When CrMn$_{2}$GeS$_{6}$ (R3, No. 146) is calculated with HSE, the magnetic moment is 1.11 μB per atom.
When CoCN$_{2}$ (cobalt carbodiimide) (P6$_{3}$/mmc, No. 194) is calculated with r²SCAN, the C33 is 594.0 GPa, the C44 is 50.94 GPa, the ν$_{VRH}$ is 0.316, the v$_{L}$ (polycrystal) is 7.739 km s⁻¹, the polycrystalline shear wave velocity is 4.016 km s⁻¹ and the Debye temperature derived from elastic moduli is 647.0 K.
When HfMoZr4N6 (Pm) (-1.2% uniaxial strain along [001]) is calculated with r²SCAN, the cell volume per atom is 11.6 A^3/atom.
When MgPdAu$_{6}$ intermetallic (I4/mmm, No. 139) (-1.6% biaxial strain in the (001) plane) is calculated with r²SCAN, the cell volume per atom is 17.0 A^3/atom.
We ran r2SCAN+D3(BJ) on Ga$_{6}$TeSe$_{2}$S$_{3}$ (P3m1, No. 156) and found that its effective mass of electrons is 0.21 m0.
We ran GGA-PBEsol on AuCuTe (Cmcm) and found that its lowest zone-center optical phonon frequency (negative if imaginary) is 36.30 1/cm.
When PbGe9 (I-4m2) (+1% biaxial strain in the (100) plane) is calculated with MACE-MPA-0 (machine-learned potential), the ΔE vs. the undeformed cell is 1.827 meV atom⁻¹ and the direction-averaged in-plane stress σ$_{ip}$ (positive for tension) is 1.152 GPa.
When Ag2AlGaS4 (I-42m) is calculated with MACE-MPA-0 (machine-learned potential), the C44 is 24.72 GPa, the ν$_{VRH}$ is 0.350, the v$_{L}$ (polycrystal) is 4.573 km s⁻¹, the polycrystalline shear wave velocity is 2.199 km s⁻¹ and the Debye temperature derived from elastic moduli is 263.2 K.
We ran OFR2 on Pt4Cu3Al (I4/mmm) and found that its heat of formation is -0.44 eV per atom.
When PbCoF$_{4}$ (lead cobalt fluoride) (C2/m, No. 12) is calculated with r²SCAN, the isotropic shear modulus μ (Hill approximation) is 19.65 GPa, the VRH Young's modulus is 51.69 GPa, the max. atomic spin moment m$_{s}$ is 2.757 μ_B, the ν$_{VRH}$ is 0.316, the v$_{L}$ (polycrystal) is 3.379 km s⁻¹ and the polycrystalline shear wave velocity is 1.754 km s⁻¹.
When Ga$_{2}$In$_{4}$P$_{5}$As (P3m1, No. 156) (+4.5% uniaxial strain along [1-100]) is calculated with HSE, the lattice constant a is 4.218 Å, the c lattice constant is 19.97 Å, the theoretical density is 4.606 g cm⁻³, the average nearest-neighbor distance ⟨d$_{NN}$⟩ is 2.487 Å, the shortest bond length from Ga to its first coordination sphere is 2.364 Å and the largest Ga–ligand distance in the first coordination shell is 2.552 Å.
When C$_{16}$H$_{8}$F$_{2}$N$_{2}$S$_{2}$ (P2$_{1}$/c, No. 14) is calculated with r2SCAN+D3(BJ), the heat of formation is -0.14 eV per atom.